## NiPt in I41/amd, (112) surface, ending in NiPt over NiPt
r²SCAN results
out-of-plane displacement of outer nickel atoms (positive away from the slab centre): -0.04 angstrom
out-of-plane displacement of outer platinum atoms (positive away from the slab centre): 0.01 angstrom

## TiO2-II in Pbcn, C-on-O substitution (C_O)
HSE results
remark: further charges may be stable
(+4/+2) charge transition level above the VBM: 3.03 eV
(+4/+2) charge transition level below the CBM: 1.16 eV
(+2/0) charge transition level above the VBM: 3.04 eV
(+2/0) charge transition level below the CBM: 1.15 eV
(0/−2) charge transition level above the VBM: 3.07 eV
(0/−2) charge transition level below the CBM: 1.12 eV

## tetragonal perovskite SrHfO3, Cl-on-O substitution (Cl_O), 4a position with (x, y, z) = (0, 0, 0.25)
HSE results
remark: The perfect crystal gains by a distortion that a defect or a carrier set off in another calculation, so it is probably unstable at 0 K, and these numbers are for the undistorted form
(+1/0) charge transition level above the VBM: 5.72 eV
donor ionization energy (+1/0): 0.00 eV

## (110)-oriented SnO2 surface in Pbcn, O-terminated, with Sn, O and O beneath
r²SCAN results
out-of-plane displacement of outer oxygen atoms (positive away from the slab centre): 0.03 angstrom